Calculated properties

| compound | system | theory | remark | effective correlation energy U [eV] |
|---|---|---|---|---|
| an interstitial O2 molecule in amorphous InGaZnO4 (cooled at 270 K/ps) | at a site beside a void where it rests at charge 0 as a triplet O2 molecule, with O bonded to In at 2.57 Å, and O bonded to no metal | hybrid DFT (HSE06) | a learned potential made the glass; not checked against measurements, and a related check on crystals missed; one site in one model | 0.51 |